DFT results

ωB97M-V//ωB97X-D3(BJ) predicts that gaseous Fe(CO)3 (name: tricarbonyliron) (remark: a ground state's spin is unsure; spin-contaminated) has an energy of the relaxed anion relative to the anion at the neutral geometry of -0.43 eV.

DFT-HSE06 gives interstitial-type H defect near the interface of an orthorhombic Hf0.5Zr0.5O2(100) layer on non-crystalline Al2O3 (d = 2.5 Å from interface 2 into a-Al2O3, bonding: 1 O (q = +1), 2 Al (q = -1)) (remark: one site in one model; this method missed its lab check) an effective correlation energy U (negative for negative-U behavior), charge state 0 of -4.25 eV.

transition-state theory on r2SCAN+rVV10 predicts that H2O adsorbed on a full inhibitor layer of benzaldehyde (bound by benzaldehyde → C7H5O* + ½ H2; 2.5 per nm²) on bare Ru(0001) slab (1.57 nm² periodic slab model) (remark: this method missed its lab check on layers' densities and losses; includes a rearrangement of the surface) has an Arrhenius parameter Ea of molecular desorption at 250 °C of 0.65 eV, a log10(ν_des / s⁻¹) for desorption of the intact molecule at 250 °C of 17.4, a base-10 logarithm of the rate constant for desorption of the intact molecule in s⁻¹ at 150 °C of 9.6, a base-10 logarithm of the rate constant for desorption of the intact molecule in s⁻¹ at 250 °C of 11.1, a base-10 logarithm of the rate constant for desorption of the intact molecule in s⁻¹ at 350 °C of 12.1 and a base-10 logarithm of the rate constant for desorption of the intact molecule in s⁻¹ at 450 °C of 12.8.

r2SCAN with HSE06 band edges gives Te at the As position in CuAu-ordered Ga0.5Al0.5As (chemically ordered alloy, elemental reservoirs (Δμi = 0 for all species)) (remark: not checked against measurements) a formation energy for EF in the middle of the band gap of 0.50 eV and a defect charge state q (EF at midgap) of 1 e.

ωB97M-V//r2SCAN+rVV10 gives isopropoxodimethylaluminium adsorbed on amorphous Al2O3 surface bearing 7.2 OH groups per nm² (1.11 nm² periodic slab model) (remark: not checked against measurements; includes a surface proton's move; one patch of a glass that a learned potential made; the slab has a lower form) a molecular adsorption energy (negative if bound) of -2.74 eV.

r2SCAN with half a core hole gives an O atom (neighbours Zn at 1.96 Å (which has 4 O), In at 2.06 Å (5 O), Zn at 2.07 Å (5 O), Zn at 2.24 Å (5 O)) in a-InGaZnO (In:Ga:Zn = 1:1:4) (pristine structure from quench run 3, 1 eV line broadening, absolute energy scale set by the measured peak of ZnO) (remark: such values missed their lab check; a learned potential made the glass) an oxygen K-edge photoabsorption onset (defined by σ reaching 0.25 Mb) of 531.22 eV, an O K-edge XAS centroid (528–548 eV) of 538.43 eV, an O K-edge XANES peak energy (peak 1 of 3) of 533.8 eV, an energy of the 2nd of 3 peaks in the O K-edge XANES of 535.5 eV and an energy position of peak 3 of 3 in the O K-edge absorption spectrum of 539.8 eV.

r2SCAN+rVV10 gives lone Rh adatom on a suspended 1T-PtSe2 sheet, one layer thick, with a single Pt vacancy (saddle-point geometry for through-sheet diffusion) a deformation energy, E_def, of the 2D sheet of 2.89 eV.

r2SCAN+rVV10//rev-vdW-DF2 predicts that Al(C2H5)2I on Al-terminated gamma-TiAl(110) (remark: the same calculation in rev-vdW-DF2 missed its lab check; some starts fell apart, so it may be short-lived; the slab's lower magnetic state isn't used) has an E_ads (negative if bound) of -1.63 eV and a formation energy referenced to solid Al and gas-phase CH4, HI and H2 of 0.47 eV.